Calculated properties

With r²SCAN+rVV10, we obtain for cubic (B1) GaN with 8.33% cation-site Be and 8.33% anion-site O substitution (stress-free, one quasi-random Ga44Be4N44O4 cell) an effective coordination of O atoms of 4.4 and an average bond distance of O to its bonded neighbors of 2.060 Å.
Calculations on C on N's site next to C on Si's site in β-Si3N4 (P63/m) (charge 0, Cs symmetry, local vibrational mode: the 3rd highest of 3, in a phonon gap) with r2SCAN (remark: may lie within the host's longitudinal optical band) yield a fraction of the mode's kinetic energy on a Si atom 1.86 Å from the defect's C atom (smaller fraction of 2 such atoms) of 0.04 and a polar angle of the atomic motion, measured from c, for the defect C with the shortest C–N distance of 71 degrees.
With HSE06, we obtain for interstitial F in a-InGaZnO$_{4}$ at a reduced density of 5.53 g/cm³ (at a site where it rests at charge -1 as a fluoride ion, with F bonded to Ga at 2.00 Å, In at 2.20 Å, Fermi level at the conduction band minimum, against ½F2) (remark: a learned potential made the glass; not checked against measurements; one site in one model) an E^f (q = -1) of -3.11 eV.
With rev-vdW-DF2 on r²SCAN+rVV10 geometries, we obtain for single Sr atom on freestanding graphene with a V3 defect (remark: not checked against measurements; the saddle is unconfirmed; assumes that the spin changes freely; leaving the opening costs more) a cross-layer diffusion barrier starting at the landing site of 3.00 eV.